DFT results

Compound, Symmetry, Case, Method, Result
Pb3CuRu4O14, R-3m, neutral O vacancy, GGA-PBEsol, change of the net moment by a vacancy 0.00 μB
barium trititanate, C2/m, -, r²SCAN, calculated least direct gap 2.73 eV
Sc4Bi4Ba7KO24, P-43m, "neutral O vacancy, O-rich", r²SCAN, defect formation energy 0.08 eV
PtRhGe4, P4/mmm, -, r²SCAN, energy of formation -0.30 eV/atom